RuO₂ on Al-terminated RuAl(100) was studied in rev-vdW-DF2, where its shortest Ru-Al distance (adsorbate Ru, surface Al) equals 2.59 Å, its shortest bond between an Ru atom of the adsorbate and an Ru atom of the surface equals 2.85 Å, its shortest O-Al distance (adsorbate O, surface Al) equals 1.78 Å and its ruthenium–oxygen bond length in the adsorbate equals 1.89 Å.